Calculations on orthorhombic NiGe [Pnma] with r²SCAN yield a density of 8.20 g/cc, a ΔE vs. competing phases of -38 meV atom⁻¹, a cohesion energy of 4.53 eV/atom and a density of states at the Fermi energy of 0.29 per eV per atom.

With r²SCAN, we obtain for Mg5Tl2In12Si5Sb2As2P20 [C2] a density of 4.26 g/cc and a cohesion energy of 3.37 eV/atom.

With r²SCAN, we obtain for Ti2RhTe4 [C2/m] a density of 7.12 g/cc, a ΔE vs. competing phases of 59 meV atom⁻¹, a cohesion energy of 4.12 eV/atom and a density of states at the Fermi energy of 0.47 per eV per atom.

With r2SCAN+rVV10, we obtain for Bi6GdGe5SbTe14 [Cm] a density of 7.11 g/cc, a ΔE vs. competing phases of 66 meV atom⁻¹ and a cohesion energy of 3.14 eV/atom.

Calculations on Nb4Ga19BePO40 [P1] with r²SCAN yield a density of 5.47 g/cc, a ΔE vs. competing phases of 64 meV atom⁻¹ and a cohesion energy of 5.30 eV/atom.

Calculations on VAuO4 [P21/m] with r2SCAN+rVV10 yield a density of 6.15 g/cc, a ΔE vs. competing phases of 88 meV atom⁻¹ and a cohesion energy of 4.80 eV/atom.

Calculations on CuMg4O5 [I4/m] with r2SCAN+U yield a density of 4.27 g/cc and a ΔE vs. competing phases of 36 meV atom⁻¹.

With r²SCAN, we obtain for rhombohedral NaAsF6 a density of 3.24 g/cc and a cohesion energy of 3.74 eV/atom.

Calculations on LuLa2LiSi2O8F2 [P21] with r²SCAN yield a density of 5.54 g/cc, a ΔE vs. competing phases of 40 meV atom⁻¹ and a cohesion energy of 6.51 eV/atom.

Calculations on BN [Fmm2] with r2SCAN+rVV10 yield a density of 2.31 g/cc, a ΔE vs. competing phases of -1227 meV atom⁻¹ and a cohesion energy of 6.96 eV/atom. Measurements on BN (cubic, F-43m) find a density of 3.5 g/cm³ (approximate). Measurements on BN (zincblende, F-43m) find a cohesive energy of 6.7 eV per atom.

With r²SCAN, we obtain for HfTa2B2C2 [P-6m2] a density of 13.15 g/cc, a ΔE vs. competing phases of 24 meV atom⁻¹, a cohesion energy of 7.96 eV/atom and a density of states at the Fermi energy of 0.14 per eV per atom.

With r2SCAN+rVV10, we obtain for Sn8AlPt12Sb3Te12 [P1] a density of 10.46 g/cc, a ΔE vs. competing phases of 17 meV atom⁻¹, a cohesion energy of 4.53 eV/atom and a density of states at the Fermi energy of 0.21 per eV per atom.

With r²SCAN, we obtain for Nb7PaBa8K8S32 [Pm] a density of 3.28 g/cc, a ΔE vs. competing phases of 35 meV atom⁻¹ and a cohesion energy of 4.71 eV/atom.

Calculations on Hf19C12Te5 [P3m1] with r²SCAN yield a density of 12.11 g/cc, a ΔE vs. competing phases of 62 meV atom⁻¹, a cohesion energy of 7.13 eV/atom and a density of states at the Fermi energy of 0.27 per eV per atom.

Calculations on GaZn12Ca5Sb12 [P-31m] with HSEsol yield a density of 5.66 g/cc and a ΔE vs. competing phases of 31 meV atom⁻¹.

Calculations on HfTl2O3 [Cmcm] with r²SCAN yield a density of 8.01 g/cc, a ΔE vs. competing phases of 68 meV atom⁻¹ and a cohesion energy of 5.34 eV/atom.

With r²SCAN, we obtain for Mo2GeCAs [P3m1] a density of 7.88 g/cc, a ΔE vs. competing phases of 240 meV atom⁻¹, a cohesion energy of 5.09 eV/atom and a density of states at the Fermi energy of 0.31 per eV per atom.

With r²SCAN, we obtain for MgHgSi2P4 [I-4] a density of 4.01 g/cc, a ΔE vs. competing phases of -5 meV atom⁻¹ and a cohesion energy of 3.46 eV/atom.

Calculations on Fe2Cu [C2/m] with r²SCAN yield a density of 8.29 g/cc, a ΔE vs. competing phases of 29 meV atom⁻¹, a cohesion energy of 4.38 eV/atom and a density of states at the Fermi energy of 0.56 per eV per atom.

With r²SCAN, we obtain for Hf2PbBaO6 [R3] a density of 9.18 g/cc, a ΔE vs. competing phases of 14 meV atom⁻¹ and a cohesion energy of 6.68 eV/atom.

With r²SCAN, we obtain for TaAgO3 [R-3c] a density of 9.23 g/cc, a ΔE vs. competing phases of -1 meV atom⁻¹ and a cohesion energy of 6.10 eV/atom. When TaAgO3 (perovskite type) is measured, the density is 9.244 g/cm³ (X-ray cell volume).

Calculations on GdBiO3 [Ama2] with r²SCAN yield a density of 7.56 g/cc, a ΔE vs. competing phases of 53 meV atom⁻¹ and a cohesion energy of 5.45 eV/atom.

Calculations on Ta2Cd4O9 [P-3c1] with r²SCAN yield a density of 8.09 g/cc, a ΔE vs. competing phases of 81 meV atom⁻¹ and a cohesion energy of 5.14 eV/atom.

With r²SCAN, we obtain for NbNi2Pd [P21/m] a density of 9.94 g/cc, a ΔE vs. competing phases of 58 meV atom⁻¹, a cohesion energy of 5.24 eV/atom and a density of states at the Fermi energy of 0.38 per eV per atom.